Simulation summary

| crystal | symmetry | system | measured | theory | remark | result |
|---|---|---|---|---|---|---|
| amorphous Ga-Zn oxide (Ga:Zn = 1:5) | - | Zn atom (bonded to 4 O at 1.91 to 2.05 Å), defect-free, quenched sample 1 | - | r2SCAN with semicore states | such values missed their lab check; a learned potential made the glass; the sign means little, as η is near 1 | ⁶⁷Zn NQCC (C_Q) 23.2 MHz |
| TiN(100) (clean surface) | - | C atom (bonded to 3 H and C; 2.8 Å above the adsorbate-free surface's top heavy atom; one of 2 alike) of intact adsorbed tBuCOOH, coverage 0.86 per nm² | - | r2SCAN ΔSCF on r2SCAN+rVV10 geometries | its lab check passed, but had no case like this; at best metastable, as a reacted form is lower; the hole is probably overscreened in this small cell | carbon 1s electron binding energy below the Fermi level after calibration against a single experimental peak 285.90 eV |
| a-InGaZnO4 (low density, 5.24 g/cc) | - | Ga atom (bonded to 5 O; 3.09 Å from the defect) at interstitial H (charge -1; as H on metal; nearest metals Ga at 1.6 Å, In at 2.0 Å, Ga at 2.9 Å, Ga at 3.1 Å and Ga at 3.1 Å) | - | DFT-r2SCAN | not checked against measurements; a learned potential made the glass; usually not the lowest form at this charge; without the cell's charged background, about 0.2 eV higher per unit of positive charge; with the core hole its sign may differ | initial-state Ga 1s binding energy relative to the average for gallium in the defect-free film 0.28 eV; Ga 1s binding energy shift without final-state effects, relative to the same atom in the absence of the defect -0.18 eV |
| gas-phase reaction Ni(acac)2 → Ni(acac) + acac | - | acac: acetylacetonate | - | a collision-limit estimate on ωB97M-V//PBE0-D3(BJ) with Lindemann falloff | not checked against measurements; spin-contaminated; a ground state's spin is unsure | log10(k_max / s⁻¹) at 300 °C in 100 Pa N2, with k_max an upper bound on the rate constant -11.2 |
| cubic gallium(III) arsenide | - | O-for-As substitution (O(As)) | GaAs (F-43m): defect level below the conduction band = 1.2 eV (for O, deep donor, one of two levels detected together) | G₀W₀@r2SCAN + r2SCAN relaxation energies | spin-orbit coupling matters here, and is left out; a charge may not be stable; not converged with the cell's size; not checked against measurements | E(+1/0) - E_VBM 1.05 eV |
| amorphous Si3N4 with 4.3 NH2 and 4.3 NH per nm² | - | inhibitor layer of methanethiol (bound by MeSH + NH2* → CH3S* + NH3), 1.16 nm² cell, 0.9 molecules per nm² | - | r2SCAN+rVV10 | one patch of a glass that a learned potential made; the slab has a lower form; this layer may not form | mean d_S-Si at the adsorbate-surface interface 2.17 Å; mean Bader charge of the largest adsorbed fragment of a molecule -0.74 e; shift in the slab cell's dipole moment on inhibitor coverage, relative to the uninhibited surface (positive end towards vacuum counted as positive) -0.14 e Å |
| gaseous AlH(NH3) | - | name: amminehydridoaluminium | - | ωB97M-V without VV10//ωB97X-D3(BJ) | not checked against measurements | mean static electronic polarizability ⟨α⟩ 10.1 Å^3 |
| zincblende gallium(III) phosphide | - | interstitial As diffusion, path: the lowest for long-range travel, charge -1 | - | DFT-PBEsol | not checked against measurements | migration energy 0.92 eV |
| dissociative electron attachment to gas-phase CHFI2 yielding F⁻ and CHI2 | - | - | - | r2SCAN-D4//ωB97X-D3(BJ) | not checked against measurements | Eth (thermochemical, 0 K) 1.03 eV |
| polar orthorhombic (Pca21) HfO2 with Si on 3.12% of the cation sites and Sn on 3.12% of the cation sites | - | stress-free, one quasi-random Hf30SiSnO64 cell | - | DFT-r2SCAN | - | tr(ε^S)/3 (static, relative) 22.9; static dielectric constant for E ∥ a (long axis), clamped cell 19.1; κ along b (static, fixed strain) 25.5; static dielectric tensor component ε33 at fixed strain, with 3 along the polar axis c 24.2 |
| product complex of the gas-phase ligand exchange Al(CH3CH(CH3)O)(CH3)2 + Zn(C2H5)2 → Al(CH3CH(CH3)O)(C2H5)(CH3) + Zn(C2H5)(CH3) | - | singlet | - | ωB97X-D3(BJ) | - | Al–C distance (bond broken in the reaction) 2.15 Å; Mayer bond index of the Al-C bond that the reaction cleaves 0.57; Zn–C distance (bond broken in the reaction) 3.55 Å; Mayer bond index of the Zn-C bond that the reaction cleaves 0.00; r(Al–C) for the bond made in the reaction 1.97 Å; Al-C Mayer bond order (bond formed by the reaction) 1.02 |
| rocksalt zirconium mononitride | Fm-3m, No. 225 | r2SCAN structure | - | LAK | - | ⟨vF⟩ 10.8 ×10⁵ m/s |
| gas-phase dissociation AlH2(NHtBu) → AlH2 + NHtBu | - | - | - | CCSD(T)//ωB97X-D3(BJ) | not checked against measurements | energy required to break the bond at T = 0 K 4.42 eV |
| atomic Cl adsorbed on GaN(10-10), with one OH on each top Ga and one H on each top N | - | coverage 1.01 per nm² | - | r2SCAN+rVV10 | not checked against measurements | binding energy to the surface (negative if bound) -0.96 eV; binding energy relative to ½ Cl2 (negative = more stable than ½ Cl2) 0.35 eV |
| gaseous ZrHCl3 | - | - | - | ωB97X-D3(BJ) | - | dipole moment μ 0.07 D |
| •Si≡N3 defect near the interface of Si3N4 on polar-face GaN | - | 1.0 Å into the amorphous Si3N4 from interface 2, the N face, (000-1), of GaN against Si3N4, total charge 0, reaction: Si• + H2S → Si-SH + H | - | DFT-r2SCAN | one path at one site in one model; the bonds that change differ from those named; the end was held apart, and is no minimum; the path dips below its end; not checked against measurements | EFS relative to neutral DB + H2S(g) 1.36 eV |